Computed values

## ScSbSeTe2 [P21/m], biaxially strained by -1.5% in the (001) plane
r2SCAN+D3(BJ) results
calculated band gap: 0.98 eV

## Co-Au-In compound CoAuIn2 [Cmmm]
PET-OMat-S (machine-learned potential) results
energy of formation: 0.00 eV per atom

## collapsed tetragonal CaFe2As2, biaxially strained by -0.8% in the (110) plane
TPSS results
volume: 16.0 Å³ per atom

## PbTiN2 (lead titanium nitride) [P4/nmm]
DFT (r2SCAN) results
lattice constant a: 3.889 Å
lattice constant c: 7.626 Å
density: 8.150 g/cm³
mean distance to the nearest neighbour: 2.055 Å

## Zr2Mo5CrN8 (zirconium molybdenum chromium nitride) [P2/m]
DFT-PBEsol results
lattice constant a: 4.955 Å
lattice constant b: 2.881 Å
lattice constant c: 11.30 Å
density: 8.508 g/cm³
mean distance to the nearest neighbour: 2.131 Å
β of the conventional cell: 90.11 °

## MgCr4Se8 (magnesium chromium selenide) [R3m], at the lattice parameters of MgCr4S8
hybrid DFT (HSE06) results
net moment: 0.80 μB per atom

## Au-Ni compound AuNi2 [I4/mmm], non-spin-polarized
DFT-PBEsol results
lattice constant a: 2.962 Å
lattice constant c: 8.583 Å
density: 13.86 g/cm³
mean distance to the nearest neighbour: 2.470 Å

## GeS, two-dimensional crystal
HSE06@PBE results
electron affinity: 3.12 eV